Calculated properties

We ran harmonic transition-state theory on optB88-vdW//rev-vdW-DF2 on the reaction Ir(EtCp)(cod)* → Ir(cod)* + (EtCp)* on Ir(211) (cod: 1,5-cyclooctadiene) (remark: the same calculation in rev-vdW-DF2 missed its lab check on barriers; an adsorbate's ring lies on the surface, and has nearly left its metal) and found that its log10 k_f(200 °C) in s⁻¹ is 8.2, its log10 k_f(300 °C) in s⁻¹ is 9.2 and its log10 k_f(400 °C) in s⁻¹ is 9.9.
We ran r2SCAN on an O atom (bonded to 3 In and 1 Ga; 3.02 Å from the defect) at an O vacancy holding two H (charge +2; as one H on metal and a hydroxyl; the missing O was bonded to 3 In and 1 Zn; nearest metals In at 2.1 Å, In at 2.2 Å, Zn at 2.7 Å, In at 2.7 Å and Zn at 2.9 Å) in amorphous oxide with a metal composition of In:Ga:Zn = 3:1:1 (remark: such values missed their lab check; a learned potential made the glass) and found that its ¹⁷O quadrupole coupling C_Q (eQV_zz/h) is -1.16 MHz and its EFG asymmetry parameter η is 0.72.
We ran HSE06 ΔSCF on r²SCAN+rVV10 geometries on a C atom (in C2H5Al; bonded to 3 H and Al) of the adsorbed product of the step O-AlMe2* + O → O-AlMe(CH2)* + OH (earlier: AlMe3 monomer binds at O-H and loses Me as CH4) on hydroxylated α-Al2O3(0001) (15.3 bridging OH/nm²) (adsorbate coverage of 0.73 per nm²) (remark: its lab check passed, but had no case like this; the product may have lower forms) and found that its C 1s core-level binding energy (CLBE, from the surface's pre-adsorption vacuum level, aligned to one measured peak) is 287.61 eV.
When COOH adsorbed on Ru(0001) precovered with 1.3 cod per nm² (1.59 nm² cell, cod: 1,5-cyclooctadiene) is calculated with rev-vdW-DF2, the shortest adsorbate-to-substrate O–Ru bond distance is 2.18 Å, the shortest adsorbate-to-substrate C–Ru bond distance is 2.02 Å, the maximum O-C bond length within the adsorbate is 1.35 Å and the adsorbate O–H bond length is 0.98 Å.
We ran r2SCAN on an In atom (neighbours O at 2.06, 2.11, 2.24, 2.26 and 2.44 Å; H at 1.86 Å; nearest metal Zn at 3.13 Å; 1.86 Å from the defect) at an O vacancy holding two H (charge +2; as one H on metal and a hydroxyl; the missing O was bonded to 2 In and 2 Zn; nearest metals In at 1.9 Å, Zn at 2.1 Å, Zn at 2.2 Å, In at 2.6 Å and Zn at 3.7 Å) in amorphous oxide with a metal composition of In:Ga:Zn = 5:1:3 (remark: such values missed their lab check, which had only other elements; a learned potential made the glass) and found that its QCC C_Q for In-115 is 285 MHz and its EFG asymmetry parameter η is 0.86.
We ran binary-encounter-Bethe (BEB) theory on G0W0 levels//ωB97X-D3(BJ) on gaseous Br2 (name: bromine) (remark: not checked against measurements) and found that its electron kinetic energy at the ionisation cross-section peak (E_peak) is 61 eV.
When the nearest metal to an H on metal at interstitial H (charge -1) in amorphous oxide with a metal composition of In:Ga:Zn = 4:1:1 is calculated with r²SCAN ΔSCF (remark: not checked against measurements; a learned potential made the glass; some sites include a lasting rearrangement of the glass; most sites probably have a lower form), the 1σ of the Zn 2p CLS (N = 10 sites with Zn as that atom) is 0.19 eV.
When CO2 on Si-terminated tetragonal WSi2(112) in the presence of preadsorbed oxygen (12.9 × 10¹⁴ atoms/cm²) (1.24 nm² of surface per periodic cell) is calculated with rev-vdW-DF2 (remark: the surface itself rearranges; the layer rearranges into a higher form than its reference, and a lower one may exist; may include a further rebuilding of the surface), the shortest adsorbate-to-substrate O–Si bond distance is 1.71 Å, the shortest adsorbate-to-substrate C–W bond distance is 2.18 Å and the maximum O-C bond length within the adsorbate is 1.33 Å.
When the reaction Ni(EtCp)2(g) + 2 CH3OH(g) → Ni(s) + 2 HCHO(g) + 7 C2H2(g) + 4 H2(g) is calculated with rev-vdW-DF2 (remark: this method missed its lab check, putting depositions too far uphill), the E_elec(products) − E_elec(reactants) is 18.73 eV, the ΔG_rxn (200 °C, each gas at 1 bar) is 10.02 eV, the ΔG_rxn (300 °C, each gas at 1 bar) is 8.54 eV and the ΔG_rxn (400 °C, each gas at 1 bar) is 7.04 eV.
We ran PW6B95-D3(BJ)//ωB97X-D3(BJ) on HfI4 + CH3CH(CH3)OH → Hf(CH3CH(CH3)O)I3 + HI (protonolysis, gas phase) (remark: the same calculation in ωB97M-V missed its lab check on transition metals' reaction enthalpies) and found that its 298 K reaction enthalpy is -25.1 kJ/mol.
When a dangling bond on a Ga atom back-bonded to two As and one O, near the interface between Al2O3 and In0.5Ga0.5As(001) terminated by cations (0.5 Å into the In0.5Ga0.5As from interface 1, the upper cation-terminated (001) face of In0.5Ga0.5As against Al2O3, total charge 0, reaction: among the atoms of Ga• + HCl, a step that breaks As-In, In-O, O-Al and Cl-H and forms In-O, In-Cl, Ga-H and Al-O) is calculated with LC-ωPBE (remark: one path at one site in one model; a more direct path may be much lower; not checked against measurements), the activation energy for the reverse reaction, E_a,r is 1.34 eV.
When an In atom (neighbours O at 2.08, 2.08, 2.12, 2.18 and 2.18 Å; nearest metal In at 3.24 Å; 2.55 Å from the defect) at interstitial H (charge +1; as a hydroxyl; nearest metals In at 2.5 Å, In at 2.6 Å, In at 2.7 Å, In at 2.8 Å and In at 3.0 Å) in amorphous In2O3 is calculated with HSE06 ΔSCF on r²SCAN geometries (remark: not checked against measurements; a learned potential made the glass; without the cell's charged background, about 0.2 eV higher per unit of positive charge), the indium 3d core-level binding energy minus its mean value in the film without defects is 0.33 eV.
When the dissociation of adsorbed SiH4 into adsorbed SiH3 and H on Br-covered, Si-terminated tetragonal MoSi2(112) (6.5 Br nm⁻²) (1.24 nm² of surface per periodic cell) is calculated with harmonic transition-state theory on rev-vdW-DF2 (remark: this method missed its lab check on clean surfaces' barriers; the surface itself rearranges; the layer rearranges into a higher form than its reference, and a lower one may exist; the layer has a lower arrangement that the search missed), the log10(k_rev/s⁻¹) at 300 °C, per site at unit coverages is 7.1.
We ran r2SCAN on an In atom (bonded to 6 O; 3.65 Å from the defect) at an O vacancy holding one H (charge +1; as H on metal; the missing O was bonded to 4 In; nearest metals In at 2.1 Å, In at 2.2 Å, In at 2.4 Å, In at 2.7 Å and Zn at 3.0 Å) in amorphous oxide with a metal composition of In:Ga:Zn = 2:1:3 (remark: such values missed their lab check, which had only other elements; a learned potential made the glass) and found that its QCC C_Q for In-115 is 232 MHz and its EFG asymmetry parameter η is 0.46.
We ran rev-vdW-DF2 on Na/MgO(100) (single adatom, bare surface) (remark: the same calculation in r2SCAN+rVV10 missed its lab check on barriers) and found that its lowest hopping diffusion barrier is 0.117 eV.
We ran LDA on perovskite SrTiO3 with 4 Pb for Sr in 8 formula units (one quasi-random cell, stress-free) (remark: not checked against measurements) and found that its total energy minus the combined energy of 0.5 SrTiO3 and 0.5 PbTiO3, each in the perovskite structure is 15.3 meV per formula unit.
We ran r2SCAN on interstitial V in amorphous Si3N4 (charge state 0, ground-state site in each structural model, averaged over models) (remark: this method missed its lab check; a learned potential made the glass; the guest binds to a flaw of the glass in some cells) and found that its minimum interatomic distance to V is 2.06 Å.
We ran HSE06 on r²SCAN geometries on a Ga atom (with a share of the trapped electrons; neighbours O at 1.87, 1.95 and 1.97 Å; nearest metal In at 2.65 Å; 1.81 Å from the defect) at an O vacancy holding one H (charge -1; as H on metal; the missing O was bonded to 2 In and 1 Ga; nearest metals In at 1.6 Å, Ga at 1.8 Å, In at 2.2 Å, In at 3.5 Å and In at 3.5 Å) in amorphous indium gallium oxide with an atomic In:Ga ratio of 2:1 (remark: such values missed their lab check; a learned potential made the glass; it may ionize in a larger cell; metals trap two of the electrons, and in HSE06 such forms are almost never as stable as charge +1) and found that its C_Q (e²qQ/h) of ⁷¹Ga is 18.5 MHz and its EFG asymmetry parameter η is 0.27.
We ran HSE06 on Ca on Zr's site next to interstitial H in monoclinic ZrO2 (space group P21/c) (in its lowest form at each charge) (remark: the pair may not be bound; not checked against measurements) and found that its (-1/-3) charge transition level above the VBM at -1.5% hydrostatic volume change is 4.540 eV, its (-1/-3) charge transition level above the VBM at +1.5% hydrostatic volume change is 4.475 eV, its CTL (-1/-3) referenced to the valence band edge, +2% in-plane biaxial strain on (001) is 4.408 eV, its defect level E(-1/-3) − E_v, uniaxially stressed along [100] to -1% strain is 4.532 eV and its defect level E(-1/-3) − E_v, uniaxially stressed along [100] to +1% strain is 4.462 eV.
We ran r2SCAN on Al on Ga's site next to interstitial Be in wurtzite GaN (space group P63mc) (charge +2, Cs symmetry, local vibrational mode: the highest of 10 found about its light atoms) (remark: further local modes may be missing) and found that its harm. freq. is 858 cm-1 and its harmonic LVM frequency for ¹⁵N instead of ¹⁴N at one nitrogen located 1.67 Å from the defect beryllium is 854 cm-1.
We ran r²SCAN+rVV10 on rev-vdW-DF2 geometries on an ordered monolayer of the thiol C2H6S (R-SH → RS* + ½ H2, R = ethyl) on adsorbate-free NiAl(110) (surface density 3.46 molecules per nm², 2 in each cell) (remark: not checked against measurements) and found that its reaction energy per molecule relative to the uncoated surface and gas-phase molecules (negative = favorable) is -1.41 eV and its work function of the surface without the monolayer is 4.88 eV.
We ran HSE06 on r²SCAN+rVV10 geometries on Ti in place of Ga at the 180° domain wall on (21-30) in wurtzite GaN (an IDB* with a kink every 2½ cells, whose step moves those kinks, charge +1, one defect per 87 Å² of wall) (remark: not checked against measurements; uncorrected for its images' field, which can attract the wall) and found that its easier-direction activation barrier for a domain-wall step across the defect is 0.888 eV, its energy barrier for the domain wall to step through the defect in the harder direction is 0.889 eV, its overall migration barrier of the domain wall past the defect in the easier direction is 1.317 eV and its E_a for domain-wall motion past the defect (overall, hard direction) is 1.318 eV.
When the etch step (*O)3SiF + COF2(g) → (*O)2SiF2 + *OCOF (COF2 breaking the Si-O back bond) on amorphous SiO2 with 4.1 F per nm² (at the Si that starts bonded to F at 1.56, O at 1.61, O at 1.62 and O at 1.64 Å, whose 1.64 Å bond breaks, 1.45 nm² cell) is calculated with r²SCAN+rVV10 (remark: one patch of a glass that a learned potential made; one site of one small amorphous model; the surface is metastable, as it has a lower form), the newly formed Si–F bond distance in the product state is 1.57 Å and the newly formed O–C bond distance in the product state is 1.32 Å.
When bare Co(0001) following hydrogen adsorption, 9.5 × 10¹⁴ cm⁻² H added (simulation cell with a 0.63 nm² cross-section parallel to the surface) is calculated with RPBE//r²SCAN+rVV10 (remark: r2SCAN+rVV10 missed its lab check on level shifts), the work function is 4.85 eV and the Φ(modified) − Φ(unmodified) is 0.02 eV.
We ran PBEsol on r²SCAN geometries on F on O's site (1.8 Å into the amorphous HfO2 from the electrode's outer plane; nearest its centre are F at 0.0 Å, Al at 1.9 Å and Hf at 2.3 Å) in a stack of Ti3AlC(001)/a-HfO2/Ti3AlC(001) stack (remark: atoms' shifts narrowly missed their lab check; one small model of the interface; the stack's own moments are left out) and found that its initial-state Hf 4f BE with the defect minus that without it, for one atom 3.5 Å from the defect center is 0.02 eV, its initial-state Hf 4f BE with the defect minus that without it, for one atom 3.7 Å from the defect center is 0.15 eV and its initial-state O 1s BE with the defect minus that without it, for one atom 3.7 Å from the defect center is 0.05 eV.
When an O atom (neighbours Ga at 1.81 Å (which has 4 O), Ga at 1.90 Å (3 O), Ga at 2.04 Å (5 O); 2.89 Å from the defect) at an O vacancy (charge 0; the missing O was bonded to 1 In and 2 Ga; nearest metals Ga at 1.3 Å, Ga at 1.6 Å, In at 2.2 Å, In at 3.4 Å and Ga at 3.4 Å) in amorphous oxide with a metal composition of In:Ga:Zn = 1:4:1 (1 eV broadening applied, energy calibrant: measured ZnO peak) is calculated with r²SCAN with half a core hole (remark: such values missed their lab check; a learned potential made the glass), the O K-edge absorption threshold (taken at a cross-section of 0.25 Mb) is 532.29 eV, the centroid energy of the O K-edge absorption spectrum between 528 and 548 eV is 539.03 eV, the O K-edge NEXAFS peak position (1st of 3) is 535.1 eV, the O K-edge XAS peak position (peak 2 of 3) is 537.1 eV and the energy of the 3rd of 3 peaks in the O K-edge XAS spectrum is 543.8 eV.
When an unbroken Si-O bond near the Si4O5N2-on-Si(001) interface (1.4 Å into the amorphous Si4O5N2 from interface 1, total charge 0, reaction: among the atoms of Si-O + HF, a step that breaks F-H and forms Si-F and O-H) is calculated with HISS (remark: one path at one site in one model; not checked against measurements), the initial-state energy, E_IS, with the lone neutral site and HF in the gas phase as the energy zero is -0.29 eV and the final-state energy relative to the isolated neutral site and gas-phase HF is 0.19 eV.
When gaseous TaF(OH) (name: fluoro(hydroxo)tantalum) is calculated with binary-encounter-Bethe (BEB) theory on Hartree-Fock orbitals with an ωB97M-V threshold (remark: not checked against measurements; a ground state's spin is unsure), the electron-impact TICS at 8 eV is 0.0767 Å², the electron-impact TICS at 10 eV is 0.717 Å² and the electron-impact TICS at 12 eV is 1.38 Å².
We ran LAK on r²SCAN geometries on F-43m InSb containing 9.0×10²⁰ cm⁻³ of Ge_Sb defects (6.25% of Sb sites) (ordered doping with neutral centers, lattice parameters constrained to undoped r2SCAN+rVV10 values, excluding spin-orbit coupling) (remark: the same calculation in HSE06 missed its lab check) and found that its calculated band-gap change ΔE_g for jellium hole doping of the pure host to the same carrier concentration is -0.004 eV, its increase in the absorption threshold energy on adding the same number of holes to the undoped host in jellium is 0.595 eV, its optical mass m_opt with the acceptors replaced by host atoms and jellium at the same hole count is 0.408 m₀ and its unscreened plasma energy of the pristine host with as many holes and a uniform compensating background charge is 1.75 eV.
When the reaction W((CH3)3CN)2(N(CH3)2)2(g) + 6 (CH3)3CNH2(g) → W(s) + 12 CH3CH2CH3(g) + 5 N2(g) is calculated with ωB97M-V with measured sublimation enthalpies (remark: this method missed its lab check), the change in enthalpy on reaction, ΔH, at 298 K is -3.71 eV.
We ran rev-vdW-DF2 on Si2H6* → 2 SiH3* at the Co/Si-terminated CoSi(100) surface covered beforehand by 4.3 PF3 per square nanometre (1.17 nm² of surface per periodic cell) (remark: the barrier may be too high, as the path starts above the reactants' lowest state; a lower path, on which other bonds change too, may exist) and found that its length of the breaking Si-Si bond at the TS is 3.03 Å, its rigid-slab imaginary frequency at the first-order saddle point, given as a positive number is 58 cm-1, its transition-state net Bader charge of the adsorbate is 0.16 e and its zero-point vibrational energy correction to the forward reaction barrier is 0.01 eV.
When rhombohedral (R3m) InGaZnO4 in which 4% of the In is replaced by Ge ([Ge] = 4.9×10²⁰ cm⁻³) (Ga and Zn ordered into separate layers, periodic impurities in the neutral charge state, lattice vectors from r2SCAN before doping, SOC off) is calculated with r2SCAN (remark: not checked against measurements), the penetration of the Fermi level into the rigid conduction band of the undoped host filled with as many electrons is 0.788 eV and the electronic density of states at E_F from the undoped band structure, rigidly filled with the same number of conduction electrons is 1.1e+21 per eV per cm³.